Computed values

According to r²SCAN, the 30° Shockley partial in ZnSe [F-43m] (Burgers vector 1/6⟨112⟩, line along ⟨110⟩, glide plane (111), core structure: glide set, unreconstructed, dipole array with cores 19 Å apart) (remark: not checked against measurements) has a θ_min at the Zn core of 94 deg, a max. bond angle, Zn dislocation core of 125 deg, a (ΔV/V_bulk)_min of the atomic Voronoi cells at the Zn core of -2.3 % and a max[(V_Voronoi − V_bulk)/V_bulk] over atoms at the Zn core of 14.6 %. According to r²SCAN, the vacancy-type Frank partial dislocation in cubic BP (boron monophosphide) [F4̄3m] (Burgers vector 1/3⟨111⟩, line along ⟨110⟩, fault plane (111), core structure: 5/7 ring, with every atom fourfold, dipole array with cores 13 Å apart) (remark: not checked against measurements; the cell has little or no gap, so it may not be converged) has a θ_min at the P core of 83 deg and a max. bond angle, P dislocation core of 142 deg. According to r²SCAN, 30° Shockley partials in cubic ZnTe (zinc telluride) [F4̄3m] (slip vector 1/6⟨112⟩ on (111), dislocation line ∥ ⟨110⟩, minimum-energy core of those found, 21 Å between the two cores of the dipole) (remark: not checked against measurements) has a θ_min at the Te core of 84 deg, a max. bond angle, Te dislocation core of 134 deg, a (ΔV/V_bulk)_min of the atomic Voronoi cells at the Te core of -2.6 % and a max[(V_Voronoi − V_bulk)/V_bulk] over atoms at the Te core of 9.6 %. At the r²SCAN level, the undissociated screw dislocation in cubic InP (indium monophosphide) [F4̄3m] (Burgers vector 1/2⟨110⟩, line along ⟨110⟩, core structure: glide set, reconstructed with a double period, dipole array with cores 20 Å apart) (remark: not checked against measurements) shows a minimum bond angle at the core of 90 deg, a maximum bond angle at the dislocation core of 128 deg, a lower bound of the signed atomic volume change (Voronoi, vs. bulk) at the core of -4.2 % and a max[(V_Voronoi − V_bulk)/V_bulk] over core atoms of 11.0 %. According to r²SCAN, the 90° Shockley partial in BN [F-43m] (Burgers vector 1/6⟨112⟩, line along ⟨110⟩, glide plane (111), lowest core structure found, dipole array with cores 12 Å apart) (remark: not checked against measurements) has a θ_min at the B core of 86 deg, a max. bond angle, B dislocation core of 129 deg, a (ΔV/V_bulk)_min of the atomic Voronoi cells at the B core of -6.7 % and a max[(V_Voronoi − V_bulk)/V_bulk] over atoms at the B core of 13.0 %. At the r²SCAN level, the 60° perfect dislocation in cubic Ge (germanium) [Fd3̄m] (Burgers vector 1/2⟨110⟩, line along ⟨110⟩, glide plane (111), core structure: shuffle set, reconstructed, split or spread over 6 Å, dipole array with cores 18 Å apart) (remark: not checked against measurements; the cell has little or no gap, so it may not be converged) shows a minimum bond angle at the core of 82 deg and a maximum bond angle at the dislocation core of 159 deg. At the r²SCAN level, the perfect 60° dislocation in AlAs [F-43m] (Burgers vector 1/2⟨110⟩, line along ⟨110⟩, glide plane (111), core structure: glide set, with a 5/7 ring and a single period, dipole array with cores 20 Å apart) (remark: not checked against measurements) shows a θ_min at the Al core of 92 deg, a max. bond angle, Al dislocation core of 141 deg, a (ΔV/V_bulk)_min of the atomic Voronoi cells at the Al core of -6.5 % and a max[(V_Voronoi − V_bulk)/V_bulk] over atoms at the Al core of 18.6 %. According to r²SCAN, the Frank partial of vacancy type in GaP [F-43m] (Burgers vector 1/3⟨111⟩, line along ⟨110⟩, fault plane (111), lowest core structure found, dipole array with cores 17 Å apart) (remark: not checked against measurements) has a θ_min at the Ga core of 90 deg, a max. bond angle, Ga dislocation core of 145 deg, a (ΔV/V_bulk)_min of the atomic Voronoi cells at the Ga core of -7.0 % and a max[(V_Voronoi − V_bulk)/V_bulk] over atoms at the Ga core of 20.0 %.